We ran GFN1-xTB (tight binding) on a neutral vacancy on the selenium sublattice (site 1 of 5) in a sheet of NbMo2SSe5 (supercell of 27 atoms) and found that its electronic DOS in a window of about ±0.4 eV centered on the Fermi energy is 0.597 states/eV per atom. When the (100) surface of Ti3Ga [Pmmn] (6.9 Å film) is calculated with CHGNet 0.3.0 (machine-learned potential), the surface energy σ is 1.11 J m⁻². We ran mBEEF on the (100) surface of Mg2Pd [I4/mcm] (12.6 Å film) (remark: doubtful) and found that its electronic DOS in a window of about ±0.2 eV centered on the Fermi energy is 0.441 states/eV per atom. When strontium substituting for barium (10-fold site) in Ba2GeBi2 [C2/m] (on 1 of 12 sublattice sites) is calculated with r2SCAN, the unit cell dimension a is 13.03 Å, the b lattice parameter is 4.610 Å, the lattice constant c is 13.37 Å, the average distance from the dopant site to its 10 nearest neighbors is 3.741 Å and the per-atom volume change ΔV/V_0 is -0.737 %. When Sr12Si3GeO4 [Pm] is calculated with r2SCAN, the m_e* is 0.19 mₑ. We ran PBEsol on Sn3GeSi2 [I-4m2] and found that its unit cell dimension a is 4.275 Å and its lattice constant c is 18.04 Å. We ran PBEsol+U on manganese substituting for tantalum in Ba2LaTaO6 [C2/m] (on 1 of 4 sublattice sites) and found that its net spin magnetization integrated over the cell is 2 μ_B and its largest local magnetic moment (spin contribution) is 2.935 μ_B. When a neutral zinc-on-lanthanum antisite (12-fold site) in La3ScZn4 [P4/mmm] (supercell of 32 atoms) is calculated with r2SCAN, the electronic DOS in a window of about ±0.4 eV centered on the Fermi energy is 0.866 states/eV per atom. When the (100) face of SrMg2PtGa [I4mm] (film thickness 6.6 Å) is calculated with HSE06 (remark: doubtful: it includes the strain energy of another functional's geometry), the surface energy σ is 0.87 J m⁻². When Hf substituting for Mg in MgLa2GeO6 [R-3] (1 in 4) is calculated with SOGGA (remark: doubtful: the moment doesn't fit the electron count, so bands are partly filled on this k-mesh), the net spin magnetization integrated over the cell is 1.515 μ_B and the largest local magnetic moment (spin contribution) is 0.493 μ_B. When Nb substituting for Ta in HfZrTaS6 [P3m1] (1 in 4) is calculated with r2SCAN, the electronic DOS in a window of about ±0.4 eV centered on the Fermi energy is 0.267 states/eV per atom. We ran r²SCAN+D3(BJ) on a neutral vacancy on the oxygen sublattice (next to 1 Ir) in LiIrBi2O6 [R3] (supercell of 30 atoms) and found that its electronic DOS in a window of about ±0.4 eV centered on the Fermi energy is 0.420 states/eV per atom. When Ti10AlGa [C2/m] is calculated with LDA, the electronic DOS in a window of about ±0.4 eV centered on the Fermi energy is 1.323 states/eV per atom. We ran HSE03 on the (100) surface of YNiCuSi2 [I-4m2] (11.8 Å film) and found that its vacuum work function is 4.28 eV. We ran LDA on a freestanding sheet of HgTeCl [P-1] (number of layers: 1) and found that its calculated minimum direct band gap is 1.304 eV. We ran HSE06 on In8PAs6Sb [Cm] and found that its calculated energy gap between occupied and unoccupied states is 0.159 eV. When LaYBi [I4/mmm] is calculated with PBEsol, the lowest zone-centre optic mode frequency (negative when imaginary) is 53.96 cm-1. When neutral interstitial hydrogen in RbK3Cu2As2 [Pm] (32-atom simulation cell, with respect to the elemental phases) is calculated with HSE06, the formation energy is 1.12 eV. When gallium substituting for silicon (5-fold site) in Sr2Pd4ZnSi3 [P-4m2] (with 16.7% gallium) is calculated with TM, the electronic DOS in a window of about ±0.4 eV centered on the Fermi energy is 0.516 states/eV per atom. We ran LDA on the (100) surface of Y3Cu2 [Cmmm] (8.9 Å film) and found that its electronic DOS in a window of about ±0.2 eV centered on the Fermi energy is 1.306 states/eV per atom. When MgLaIrSi2 [I-4m2] is calculated with PBEsol, the lowest zone-centre optic mode frequency (negative when imaginary) is 113.8 cm-1. We ran HSE06 on Hf6RhSn2 [P-62m] and found that its electronic DOS in a window of about ±0.4 eV centered on the Fermi energy is 0.592 states/eV per atom. When BaCa2MgSn2O8 [P-3] is calculated with MACE-MPA-0 (machine-learned potential), the maximum phonon frequency at Γ (simulation cell) is 714.9 cm-1. We ran r2SCAN on the (110) surface of CoPt2Pd2 [I4/mmm] (3.8 Å film) and found that its net magnetic moment μ is 0.75 μ_B/atom.